Relaxed structures from a DFT study of interstitial H near the interface of SiO2 on Ge(001)

They can include metastable forms and reference structures, such as a clean host or a free molecule. Learned potentials proposed many of the starting structures, and made any amorphous part.

A periodic cell (Ge96H5O71Si30, net moment 1 μB), relaxed in r2SCAN:
202
Lattice="11.3532 0 0 0 11.3532 0 -0.0758 -0.4005 28.642" pbc="T T T"
O 0.067 5.613 0.361
O 5.625 11.227 0.391
Ge 7.136 7.136 0.732
Ge 9.769 10.068 0.687
Ge 10.273 4.366 0.878
Ge 6.674 1.119 1.086
Ge 1.979 1.842 1.129
Ge 3.621 3.692 1.073
Ge 4.503 10.046 1.079
Ge 1.136 6.769 1.171
Ge 8.444 5.544 2.111
Ge 11.156 8.553 2.176
Ge 0.026 2.728 2.315
Ge 5.649 8.33 2.335
Ge 8.406 11.265 2.31
Ge 5.445 2.743 2.385
Ge 2.847 11.295 2.393
Ge 2.698 5.461 2.471
Ge 7.029 4.156 3.629
Ge 9.82 7.012 3.617
Ge 9.881 1.318 3.681
Ge 4.175 6.941 3.739
Ge 1.315 9.839 3.658
Ge 7.061 9.775 3.753
Ge 4.212 1.278 3.903
Ge 1.297 4.106 3.902
Ge 8.435 2.732 5.085
Ge 5.635 5.546 5.123
Ge 11.214 5.614 5.143
Ge 2.721 8.396 5.098
Ge 11.282 11.241 5.122
Ge 8.463 8.361 5.151
Ge 5.652 11.188 5.208
Ge 2.757 2.692 5.261
Ge 9.816 4.166 6.544
Ge 1.316 1.275 6.606
Ge 7.061 1.302 6.569
Ge 4.214 4.142 6.583
Ge 1.322 6.993 6.566
Ge 7.022 6.965 6.563
Ge 4.153 9.784 6.554
Ge 9.878 9.802 6.552
Ge 5.619 2.707 7.992
Ge 11.254 2.745 7.955
Ge 2.764 5.562 7.967
Ge 8.42 5.555 7.996
Ge 5.583 8.372 7.957
Ge 11.276 8.404 8.006
Ge 2.748 11.207 7.99
Ge 8.463 11.222 7.973
Ge 4.181 1.275 9.394
Ge 9.865 1.314 9.371
Ge 1.344 4.133 9.39
Ge 7.025 4.131 9.419
Ge 4.183 6.969 9.394
Ge 9.846 6.97 9.42
Ge 1.335 9.819 9.431
Ge 7.002 9.799 9.366
Ge 11.267 -0.072 10.81
Ge 2.757 2.69 10.811
Ge 8.45 2.692 10.804
Ge 5.591 5.545 10.815
Ge 11.286 5.546 10.82
Ge 2.781 8.398 10.802
Ge 8.405 8.405 10.814
Ge 5.594 11.2 10.806
Ge 7.033 1.256 12.203
Ge 4.194 4.098 12.218
Ge 9.88 4.082 12.225
Ge 1.369 6.994 12.201
Ge 6.986 6.98 12.244
Ge 9.804 9.889 12.195
Ge 1.338 1.296 12.277
Ge 4.174 9.802 12.259
Ge 11.284 8.504 13.509
Ge 5.634 2.649 13.611
Ge 2.786 5.537 13.596
Ge 8.432 5.512 13.57
Ge 2.733 -0.158 13.693
Ge 8.392 -0.111 13.719
Ge 11.274 2.693 13.727
Ge 5.556 8.379 13.707
Ge 9.909 6.995 14.809
Ge 7.06 4.066 15.006
Ge 4.174 1.277 15.055
Ge 1.326 4.221 15.072
Ge 4.119 6.955 15.114
Ge 1.323 9.769 15.13
Ge 9.83 1.281 15.185
Ge 6.957 9.788 15.15
Ge 0.365 6.19 16.202
Ge 3.03 3.014 16.309
Ge 5.464 5.303 16.337
Ge 8.685 8.465 16.268
Ge 2.218 7.859 16.363
Ge 5.52 -0.118 16.542
Ge 8.771 3.075 16.451
Ge 10.995 10.921 16.537
H 9.843 4.15 16.618
O 4.197 4.208 16.927
O 9.936 9.549 16.855
O 6.645 0.963 17.379
O 2.413 2.323 17.834
O 6.46 5.686 17.77
O 10.849 6.072 17.76
O 8.26 7.659 17.772
H 2.503 8.178 17.828
O 4.577 10.44 17.847
O 8.345 2.723 18.147
O 5.688 8.097 18.129
O 11.259 -0.012 18.252
Si 6.923 7.084 18.448
Si 7.025 1.924 18.627
O 1.277 4.528 18.714
Si 5.146 9.382 18.942
O 5.831 2.939 18.981
Si 2.176 3.258 19.126
Si 0.133 5.575 19.157
O 8.921 10.566 19.379
Si 10.527 10.713 19.561
O 3.528 3.862 19.742
O 6.374 9.994 19.771
O 0.787 6.841 19.927
O 11.045 9.221 19.9
O 7.262 1.098 19.989
O 4.024 8.873 19.972
O 10.372 4.843 20.053
O 7.251 7.005 20.051
Si 5.059 3.707 20.15
Si 7.604 10.898 20.243
O 1.492 2.419 20.327
O 5.581 5.194 20.412
O 10.831 0.321 20.827
Si 0.474 8.166 20.801
Si 6.862 5.841 21.117
O 9.532 2.586 21.215
O 8.048 4.755 21.233
Si 9.555 4.202 21.279
O 1.839 8.862 21.334
Si 3.38 8.381 21.363
O 3.356 6.755 21.482
O 5.17 2.98 21.598
O 1.642 4.54 21.85
O 7.825 10.648 21.818
Si 10.422 1.424 21.926
Si 1.579 2.893 21.88
O 11.036 7.673 22.136
Si 2.647 5.676 22.475
O 0.345 2.154 22.598
O 6.455 6.329 22.618
O 4.179 9.064 22.597
O 2.885 2.402 22.678
O 10.304 4.604 22.664
Si 4.242 3.252 22.899
O 9.632 0.677 23.129
Si 8.144 0.064 23.204
O 3.846 4.811 23.152
O 7.136 1.303 23.45
O 1.756 6.569 23.494
O 4.843 0.109 23.617
Si 0.346 7.381 23.592
Si 4.328 9.966 23.934
Si 9.912 5.099 24.141
O 8.327 5.314 24.099
Si 7.058 6.286 24.127
O 5.031 2.7 24.176
Si 5.754 1.264 24.281
O 0.587 8.809 24.296
O 7.92 10.359 24.407
O 10.674 6.488 24.466
O 7.541 7.78 24.479
O 2.881 10.132 24.614
O 5.461 9.319 24.912
Si 7.062 9.185 25.114
O 10.229 4.037 25.33
Si 1.61 9.473 25.344
O 6.144 5.708 25.358
O 6.036 1.032 25.865
O 8.281 2.389 26.073
O 0.806 10.571 26.232
O 2.184 8.296 26.294
H 9.984 9.078 26.282
Si 9.242 3.605 26.54
O 7.492 9.139 26.689
Si 6.861 2.061 26.806
O 8.232 4.886 26.824
Si 6.583 5.012 26.774
O 6.049 3.485 26.914
H 8.905 6.346 27.139
Si 8.957 8.699 27.273
O 9.077 7.135 27.695
Si 0.776 10.836 27.838
O 9.968 3.223 27.916
Si 2.436 8.35 27.884
O 6.144 5.911 28.045
O 1.629 0.829 28.108
O 3.934 8.838 28.217
O 7.212 1.472 28.25
H 3.898 3.664 28.282
O 2.108 6.906 28.489
O 1.43 9.486 28.513
O 10.702 -0.363 28.584

A periodic cell (Ge96H5O71Si30, net moment 1 μB), relaxed in r2SCAN:
202
Lattice="11.3532 0 0 0 11.3532 0 -0.0758 -0.4005 28.642" pbc="T T T"
O 5.65 11.257 0.339
O 0.054 5.728 0.369
Ge 9.823 10.162 0.629
Ge 6.969 6.911 0.776
Ge 10.197 4.305 0.931
Ge 3.677 3.709 1.03
Ge 4.533 10.079 1.042
Ge 6.711 1.134 1.056
Ge 2.033 1.864 1.079
Ge 1.266 6.934 1.254
Ge 8.415 5.505 2.172
Ge 11.148 8.636 2.18
Ge 0.084 2.719 2.303
Ge 5.684 8.37 2.302
Ge 8.449 11.297 2.287
Ge 5.48 2.745 2.369
Ge 2.871 11.312 2.362
Ge 2.767 5.466 2.459
Ge 9.843 7.028 3.604
Ge 9.906 1.34 3.684
Ge 7.039 4.121 3.68
Ge 4.234 6.976 3.725
Ge 7.116 9.793 3.731
Ge 1.352 9.87 3.663
Ge 4.236 1.286 3.883
Ge 1.327 4.132 3.887
Ge 8.459 2.722 5.109
Ge 5.646 5.549 5.13
Ge 11.232 5.62 5.134
Ge 2.751 8.401 5.081
Ge 8.481 8.367 5.147
Ge 11.3 11.252 5.12
Ge 2.78 2.698 5.245
Ge 5.674 11.188 5.184
Ge 9.837 4.174 6.549
Ge 4.177 9.792 6.544
Ge 1.335 1.287 6.601
Ge 7.076 1.291 6.572
Ge 4.226 4.147 6.586
Ge 1.349 7 6.553
Ge 7.041 6.968 6.564
Ge 9.902 9.807 6.552
Ge 5.626 2.697 7.983
Ge 11.267 2.742 7.956
Ge 2.764 5.554 7.962
Ge 8.434 5.555 7.998
Ge 5.593 8.369 7.952
Ge 11.291 8.395 7.997
Ge 2.761 11.206 7.978
Ge 8.469 11.207 7.971
Ge 4.189 1.27 9.393
Ge 9.873 1.306 9.365
Ge 1.352 4.129 9.396
Ge 7.033 4.123 9.414
Ge 4.189 6.962 9.386
Ge 9.861 6.968 9.422
Ge 1.348 9.814 9.423
Ge 7.01 9.791 9.369
Ge 11.27 -0.087 10.802
Ge 2.758 2.676 10.808
Ge 8.451 2.678 10.797
Ge 5.592 5.534 10.808
Ge 11.283 5.53 10.819
Ge 2.785 8.385 10.797
Ge 8.406 8.389 10.811
Ge 5.592 11.187 10.802
Ge 7.031 1.244 12.198
Ge 4.196 4.087 12.214
Ge 9.88 4.067 12.224
Ge 1.371 6.978 12.196
Ge 6.986 6.97 12.245
Ge 9.806 9.874 12.189
Ge 1.339 1.282 12.273
Ge 4.178 9.788 12.258
Ge 11.283 8.486 13.501
Ge 5.632 2.638 13.608
Ge 2.783 5.519 13.595
Ge 8.425 5.493 13.563
Ge 2.729 -0.179 13.684
Ge 8.384 -0.132 13.708
Ge 11.269 2.668 13.721
Ge 5.552 8.364 13.711
Ge 9.905 6.977 14.8
Ge 4.167 1.262 15.043
Ge 7.06 4.055 15.011
Ge 1.318 4.2 15.067
Ge 4.115 6.939 15.118
Ge 1.324 9.746 15.123
Ge 9.824 1.255 15.172
Ge 6.957 9.776 15.156
Ge 0.354 6.169 16.2
Ge 3.024 2.993 16.302
Ge 5.459 5.288 16.343
Ge 8.684 8.442 16.266
Ge 8.775 3.051 16.439
Ge 2.208 7.836 16.363
Ge 5.517 -0.118 16.536
Ge 10.987 10.893 16.512
H 9.855 4.12 16.596
O 4.197 4.181 16.915
O 9.94 9.517 16.865
O 6.62 0.981 17.384
O 2.426 2.317 17.843
O 6.424 5.674 17.799
O 10.837 6.045 17.76
O 8.261 7.617 17.763
H 2.496 8.165 17.826
O 4.575 10.444 17.845
O 8.361 2.711 18.142
O 5.701 8.105 18.116
O 11.264 -0.006 18.217
Si 6.917 7.074 18.45
Si 7.03 1.933 18.627
O 1.263 4.508 18.731
Si 5.156 9.386 18.93
O 5.863 2.972 18.998
Si 2.201 3.263 19.128
Si 0.136 5.578 19.157
O 8.931 10.573 19.357
Si 10.536 10.733 19.531
O 3.548 3.909 19.712
O 6.384 9.998 19.761
O 0.809 6.859 19.89
O 11.065 9.248 19.887
O 7.269 1.101 19.987
O 4.041 8.871 19.964
O 10.383 4.885 20.095
O 7.242 7.018 20.058
Si 5.067 3.728 20.157
Si 7.617 10.901 20.226
O 1.562 2.41 20.347
O 5.586 5.205 20.475
O 10.837 0.364 20.782
Si 0.495 8.18 20.768
O 9.536 2.62 21.228
Si 6.869 5.875 21.151
Si 9.563 4.235 21.312
O 8.06 4.796 21.279
O 1.856 8.869 21.322
Si 3.397 8.39 21.354
O 3.373 6.765 21.485
O 5.139 2.967 21.59
O 7.85 10.641 21.799
Si 10.436 1.445 21.903
Si 1.605 2.901 21.892
O 1.664 4.549 21.851
O 11.053 7.676 22.099
Si 2.666 5.687 22.475
O 0.354 2.172 22.587
O 4.194 9.078 22.589
O 2.883 2.421 22.742
O 10.306 4.624 22.708
O 6.475 6.385 22.652
Si 4.252 3.263 22.913
O 9.668 0.671 23.102
Si 8.178 0.07 23.173
O 3.864 4.826 23.163
O 7.183 1.324 23.406
O 1.767 6.581 23.49
O 4.884 0.139 23.565
Si 0.367 7.412 23.556
Si 4.356 10.005 23.904
O 8.326 5.353 24.146
Si 5.805 1.28 24.24
O 5.078 2.716 24.17
Si 9.914 5.168 24.165
Si 7.055 6.325 24.171
O 0.619 8.851 24.234
O 7.954 10.379 24.386
O 10.685 6.557 24.452
O 7.536 7.809 24.558
O 2.907 10.198 24.58
O 5.478 9.376 24.903
Si 7.079 9.244 25.129
Si 1.632 9.521 25.282
O 10.243 4.155 25.394
O 6.129 5.728 25.386
O 6.114 1.012 25.817
O 8.334 2.437 26.082
O 2.214 8.343 26.236
O 0.808 10.603 26.172
Si 9.218 3.703 26.563
H 9.693 8.032 26.598
O 7.481 9.286 26.709
Si 6.901 2.058 26.77
O 6.036 3.446 26.849
Si 6.546 4.989 26.788
O 8.181 4.916 26.928
Si 8.669 8.541 27.539
Si 2.451 8.396 27.825
Si 0.812 10.892 27.771
O 10.059 3.337 27.899
O 1.68 0.875 28.045
H 0.27 5.152 28.102
O 5.955 5.771 28.085
O 7.259 1.49 28.224
H 3.945 3.69 28.24
O 3.954 8.818 28.204
O 2.044 6.943 28.401
O 10.738 -0.286 28.506
O 8.135 7.364 28.492
O 1.464 9.543 28.454

A periodic cell (Ge96H5O71Si30, charge -1), relaxed in r2SCAN:
202
Lattice="11.3532 0 0 0 11.3532 0 -0.0758 -0.4005 28.642" pbc="T T T"
O 10.852 0.017 0.062
O 0.079 5.606 0.394
O 5.622 11.233 0.413
Ge 7.348 7.347 0.483
Ge 9.783 10.017 0.701
Ge 10.24 4.394 0.91
Ge 6.688 1.113 1.1
Ge 3.655 3.683 1.102
Ge 4.57 9.993 1.124
Ge 2.011 1.834 1.163
Ge 1.162 6.754 1.187
Ge 8.382 5.623 2.051
Ge 11.167 8.519 2.2
Ge 0.034 2.732 2.308
Ge 5.791 8.247 2.273
Ge 8.419 11.239 2.316
Ge 5.478 2.74 2.417
Ge 2.885 11.266 2.403
Ge 2.734 5.462 2.491
Ge 7.077 4.175 3.617
Ge 9.811 6.976 3.616
Ge 9.9 1.307 3.672
Ge 4.235 6.971 3.707
Ge 1.329 9.832 3.661
Ge 7.056 9.759 3.754
Ge 4.229 1.268 3.915
Ge 1.313 4.103 3.901
Ge 8.448 2.722 5.075
Ge 5.652 5.542 5.109
Ge 11.226 5.607 5.144
Ge 2.747 8.38 5.082
Ge 8.478 8.359 5.146
Ge 11.291 11.232 5.123
Ge 5.671 11.18 5.217
Ge 2.77 2.689 5.263
Ge 9.83 4.152 6.539
Ge 1.329 1.268 6.605
Ge 7.081 1.296 6.57
Ge 4.234 4.142 6.577
Ge 1.342 6.987 6.558
Ge 7.035 6.957 6.557
Ge 4.163 9.775 6.55
Ge 9.89 9.792 6.553
Ge 5.633 2.701 7.988
Ge 11.264 2.735 7.955
Ge 8.432 5.546 7.991
Ge 2.778 5.554 7.964
Ge 5.595 8.361 7.953
Ge 11.291 8.394 8.002
Ge 2.759 11.198 7.988
Ge 8.475 11.211 7.973
Ge 4.191 1.269 9.391
Ge 9.874 1.306 9.372
Ge 1.355 4.126 9.387
Ge 7.034 4.125 9.417
Ge 4.192 6.962 9.393
Ge 9.857 6.963 9.414
Ge 1.345 9.812 9.43
Ge 7.011 9.79 9.364
Ge 11.275 -0.08 10.811
Ge 2.764 2.681 10.809
Ge 8.457 2.686 10.803
Ge 5.6 5.538 10.815
Ge 11.293 5.538 10.818
Ge 2.789 8.391 10.802
Ge 8.413 8.395 10.812
Ge 5.601 11.191 10.803
Ge 7.038 1.248 12.2
Ge 4.198 4.091 12.216
Ge 9.886 4.077 12.225
Ge 1.373 6.989 12.2
Ge 6.992 6.974 12.243
Ge 9.81 9.882 12.194
Ge 1.343 1.29 12.277
Ge 4.18 9.797 12.259
Ge 11.286 8.498 13.512
Ge 5.636 2.64 13.607
Ge 2.788 5.531 13.595
Ge 8.435 5.506 13.57
Ge 2.736 -0.164 13.694
Ge 8.396 -0.118 13.717
Ge 11.277 2.686 13.728
Ge 5.56 8.37 13.705
Ge 9.91 6.99 14.814
Ge 7.058 4.06 15.002
Ge 4.174 1.274 15.056
Ge 1.326 4.218 15.071
Ge 4.119 6.95 15.114
Ge 1.324 9.765 15.134
Ge 6.96 9.78 15.146
Ge 9.83 1.277 15.187
Ge 0.364 6.185 16.206
Ge 3.029 3.013 16.31
Ge 5.462 5.297 16.333
Ge 8.686 8.463 16.273
Ge 2.218 7.852 16.366
Ge 5.517 -0.13 16.534
Ge 8.764 3.07 16.45
Ge 10.995 10.92 16.54
H 9.836 4.144 16.626
O 4.194 4.207 16.938
O 9.935 9.548 16.864
O 6.647 0.943 17.38
O 2.394 2.322 17.831
O 6.473 5.684 17.757
O 10.844 6.078 17.768
O 8.257 7.67 17.785
H 2.5 8.167 17.833
O 4.569 10.431 17.841
O 8.326 2.725 18.148
O 5.68 8.086 18.131
O 11.247 -0.007 18.26
Si 6.921 7.08 18.448
Si 7.012 1.914 18.621
O 1.273 4.536 18.718
Si 5.135 9.373 18.938
O 5.802 2.912 18.971
Si 2.154 3.252 19.124
Si 0.12 5.574 19.163
O 8.907 10.562 19.379
Si 10.511 10.713 19.563
O 3.507 3.836 19.754
O 6.36 9.991 19.769
O 11.032 9.22 19.897
O 7.251 1.096 19.988
O 0.764 6.836 19.95
O 4.011 8.864 19.967
Si 5.044 3.691 20.143
O 10.365 4.828 20.055
O 7.239 6.996 20.053
Si 7.589 10.896 20.243
O 1.451 2.419 20.32
O 5.569 5.181 20.37
O 10.81 0.311 20.838
Si 0.46 8.172 20.807
Si 6.84 5.82 21.105
O 9.518 2.578 21.227
O 8.034 4.741 21.216
Si 9.542 4.195 21.283
O 1.827 8.868 21.331
Si 3.369 8.384 21.363
O 3.334 6.758 21.488
O 5.168 2.986 21.599
O 1.618 4.535 21.846
O 7.807 10.651 21.816
Si 10.401 1.413 21.941
Si 1.556 2.888 21.874
O 11.022 7.704 22.151
Si 2.624 5.671 22.472
O 0.331 2.143 22.603
O 6.405 6.274 22.602
O 4.164 9.081 22.587
O 2.874 2.395 22.651
O 10.291 4.606 22.667
Si 4.226 3.248 22.894
O 9.604 0.667 23.139
O 3.818 4.804 23.146
Si 8.107 0.065 23.209
O 7.109 1.313 23.445
O 1.727 6.562 23.491
Si 0.332 7.389 23.601
O 4.828 0.108 23.651
Si 4.298 9.966 23.943
Si 9.879 5.087 24.147
O 8.302 5.312 24.069
Si 7.023 6.274 24.111
O 5.002 2.7 24.177
Si 5.74 1.273 24.304
O 7.495 7.791 24.37
O 0.559 8.785 24.364
O 7.845 10.359 24.396
O 10.636 6.497 24.46
O 2.837 10.126 24.592
O 5.408 9.291 24.92
Si 7.014 9.152 25.091
O 10.212 4.057 25.344
O 6.132 5.72 25.352
Si 1.608 9.46 25.39
O 6.037 1.066 25.882
O 8.278 2.432 26.096
H 10.064 7.243 26.059
O 2.232 8.292 26.314
O 0.823 10.551 26.292
H 9.716 10.019 26.355
Si 9.218 3.668 26.582
O 7.465 9.05 26.647
Si 6.857 2.108 26.827
Si 6.594 5.062 26.797
O 6.042 3.526 26.921
O 8.228 4.94 26.851
O 9.773 7.537 26.937
Si 9.036 8.969 27.139
O 9.965 3.252 27.938
Si 2.483 8.328 27.912
Si 0.818 10.819 27.905
O 6.132 5.963 28.042
O 1.675 0.816 28.137
O 3.978 8.809 28.248
O 7.195 1.494 28.264
H 3.934 3.651 28.311
O 2.128 6.881 28.493
O 1.486 9.464 28.548

A periodic cell (Ge96H5O71Si30, charge -1), relaxed in r2SCAN:
202
Lattice="11.3532 0 0 0 11.3532 0 -0.0758 -0.4005 28.642" pbc="T T T"
O 5.605 11.111 0.382
Ge 10.488 5.055 0.644
Ge 9.805 9.98 0.736
Ge 6.91 6.875 0.793
Ge 6.686 1 1.054
Ge 3.646 3.594 1.068
Ge 4.453 9.974 1.108
Ge 1.898 1.831 1.177
Ge 1.088 6.583 1.169
Ge 11.266 2.909 2.145
Ge 8.524 5.529 2.121
Ge 11.218 8.463 2.189
Ge 8.454 11.231 2.331
Ge 5.495 2.671 2.353
Ge 2.76 5.402 2.447
Ge 5.639 8.297 2.369
Ge 2.828 11.28 2.407
Ge 9.96 1.357 3.617
Ge 7.082 4.111 3.598
Ge 9.821 7.016 3.658
Ge 1.335 9.794 3.669
Ge 1.302 4.046 3.846
Ge 4.199 6.886 3.75
Ge 7.097 9.742 3.756
Ge 4.238 1.245 3.892
Ge 8.484 2.697 5.062
Ge 5.68 5.494 5.111
Ge 11.251 5.577 5.115
Ge 2.753 8.354 5.1
Ge 11.297 11.233 5.092
Ge 2.777 2.678 5.236
Ge 8.489 8.359 5.188
Ge 5.674 11.156 5.199
Ge 7.093 1.282 6.546
Ge 9.849 4.143 6.526
Ge 4.181 9.752 6.549
Ge 1.346 1.249 6.583
Ge 4.244 4.109 6.571
Ge 7.049 6.929 6.561
Ge 1.342 6.957 6.554
Ge 9.916 9.806 6.557
Ge 11.285 2.721 7.936
Ge 5.652 2.682 7.98
Ge 2.796 5.537 7.952
Ge 8.458 5.528 7.989
Ge 5.611 8.342 7.951
Ge 11.31 8.383 7.996
Ge 2.775 11.186 7.976
Ge 8.49 11.214 7.965
Ge 4.211 1.252 9.381
Ge 9.891 1.304 9.361
Ge 1.376 4.108 9.371
Ge 7.054 4.111 9.41
Ge 4.206 6.947 9.386
Ge 9.88 6.95 9.409
Ge 1.368 9.799 9.422
Ge 7.033 9.78 9.351
Ge 11.292 -0.088 10.792
Ge 2.79 2.673 10.797
Ge 8.479 2.679 10.799
Ge 5.62 5.531 10.808
Ge 11.323 5.523 10.804
Ge 2.81 8.378 10.798
Ge 8.436 8.388 10.799
Ge 5.627 11.181 10.793
Ge 7.055 1.246 12.196
Ge 4.221 4.085 12.209
Ge 9.914 4.068 12.213
Ge 1.396 6.972 12.193
Ge 7.015 6.973 12.236
Ge 4.213 9.783 12.246
Ge 9.832 9.873 12.177
Ge 1.361 1.283 12.254
Ge 11.3 8.479 13.492
Ge 5.657 2.641 13.61
Ge 2.819 5.526 13.594
Ge 8.466 5.502 13.551
Ge 2.759 -0.175 13.655
Ge 8.422 -0.123 13.7
Ge 11.308 2.679 13.717
Ge 5.596 8.378 13.716
Ge 9.921 6.986 14.811
Ge 4.172 1.265 15.027
Ge 7.103 4.062 14.992
Ge 1.352 4.213 15.069
Ge 4.16 6.943 15.116
Ge 1.362 9.74 15.083
Ge 9.863 1.255 15.167
Ge 6.999 9.801 15.161
Ge 0.387 6.186 16.192
Ge 3.054 3.005 16.304
Ge 5.523 5.301 16.342
Ge 8.709 8.458 16.291
Ge 8.809 3.056 16.426
Ge 2.249 7.848 16.35
Ge 5.526 -0.096 16.521
Ge 11.049 10.885 16.483
H 9.899 4.115 16.592
O 10.012 9.5 16.846
O 4.266 4.171 16.874
O 6.546 1.083 17.364
O 10.854 6.083 17.744
O 6.485 5.674 17.81
O 8.245 7.693 17.811
H 2.517 8.192 17.814
O 4.583 10.427 17.806
O 2.449 2.367 17.856
O 8.362 2.733 18.122
O 5.646 8.048 18.145
O 0.039 -0.038 18.181
Si 6.919 7.085 18.485
Si 7.008 2.002 18.613
O 1.18 4.486 18.788
Si 5.175 9.391 18.908
O 5.892 3.078 19.025
Si 2.228 3.317 19.142
Si 0.104 5.623 19.166
O 8.99 10.72 19.219
Si 10.589 10.786 19.488
O 3.563 4.077 19.605
O 6.486 9.996 19.603
O 7.234 1.129 19.948
O 0.796 6.907 19.88
O 11.013 9.29 19.931
O 4.105 8.97 20.024
O 10.3 5.001 20.09
O 7.241 7.043 20.096
Si 7.668 10.941 20.11
Si 5.04 3.818 20.153
O 1.732 2.424 20.397
O 5.563 5.269 20.563
O 10.883 0.459 20.704
Si 0.49 8.221 20.777
O 9.542 2.686 21.179
Si 6.856 5.934 21.227
Si 9.536 4.299 21.318
O 8.018 4.823 21.335
O 1.86 8.934 21.27
Si 3.4 8.461 21.378
O 5.003 2.983 21.541
O 3.375 6.834 21.493
O 7.934 10.632 21.663
Si 10.446 1.508 21.844
O 1.707 4.593 21.84
Si 1.643 2.947 21.931
O 11.088 7.707 22.12
O 0.348 2.236 22.549
Si 2.694 5.738 22.486
O 4.141 9.135 22.646
O 10.296 4.678 22.698
O 6.481 6.468 22.724
O 2.854 2.496 22.89
Si 4.25 3.31 22.941
O 9.674 0.7 23.013
Si 8.196 0.063 23.052
O 3.901 4.885 23.167
O 7.168 1.294 23.254
O 1.787 6.603 23.507
O 4.824 0.205 23.563
Si 0.387 7.434 23.586
Si 4.328 10.071 23.958
O 5.173 2.765 24.127
Si 5.845 1.298 24.177
Si 9.911 5.196 24.174
O 8.33 5.423 24.162
O 7.969 10.346 24.223
Si 7.038 6.36 24.265
O 0.663 8.868 24.256
O 10.697 6.577 24.462
O 7.481 7.833 24.727
O 2.907 10.226 24.691
O 5.492 9.472 24.916
Si 7.095 9.345 25.14
O 10.233 4.13 25.339
O 6.122 5.69 25.449
Si 1.641 9.493 25.371
O 6.241 0.978 25.715
O 8.463 2.365 26.189
O 2.22 8.29 26.285
O 0.775 10.526 26.266
Si 9.31 3.687 26.6
H 9.523 8.041 26.624
O 7.573 9.607 26.665
Si 6.987 1.971 26.764
O 6.094 3.337 26.801
Si 6.544 4.896 26.83
O 8.187 4.864 26.903
Si 8.531 8.617 27.554
H 9.351 6.103 27.701
O 10.198 3.48 27.92
Si 2.362 8.222 27.895
Si 0.771 10.77 27.877
O 1.638 0.747 28.156
O 7.215 1.328 28.204
O 5.934 5.514 28.202
O 7.547 7.545 28.226
H 3.91 3.562 28.273
O 10.091 6.208 28.314
O 3.866 8.604 28.342
O 1.895 6.76 28.363
O 1.412 9.401 28.526
O 10.687 10.907 28.596
